Simulation summary

Hf2GeP [P6_3/mmc, no. 194] | DFT (r2SCAN) | reflectance (450 nm): 50 % | reflectance (550 nm): 53 % | reflectance (633 nm): 48 % | reflectance (650 nm): 47 %
NiBa4O6 [R-3c, no. 167] | r2SCAN+U | shear modulus: 40.1 GPa | Young's modulus: 103 GPa | Poisson ratio: 0.29 | density: 6.30 g/cm³ | hydrostatic bulk modulus: 80.8 GPa | universal anisotropy index: 0.31
Cu3Pd2La [Cmmm, no. 65] | DFT (r2SCAN) | width of hyperbolic range: 0.00 eV | mean interband ε2 from 800 to 2500 nm: 35
Ag5HfMg4 [P4/mmm, no. 123] | DFT (r2SCAN) | magnetisation: 0.042 T | spin polarisation at Fermi level: 11 %
Hf2Sb [I4/mmm, no. 139] | DFT (r2SCAN) | formation energy: -0.46 eV per atom
IrRh2Mg [Cmmm, no. 65] | DFT (r2SCAN) | interband ε2 (3 eV): 11 | interband ε2 (5 eV): 6.0
K3Li2RuF9 [P-3m1] | DFT (r2SCAN) | field gradient Vzz (Li): 0.178 ×10²¹ V/m² | field gradient's asymmetry (Li): 0.00 | quadrupole coupling size (Li): 0.172 MHz | highest NQR line (Li): 0.086 MHz | field gradient Vzz (Ru): -25.3 ×10²¹ V/m² | field gradient's asymmetry (Ru): 0.00
TlLaP2Se6 [P21/c] | r2SCAN+rVV10 | energy above hull: 0.0 meV/atom | cohesive energy: 3.82 eV/atom | density: 5.44 g/cm³ | formation energy with spin-orbit coupling: -0.814 eV/atom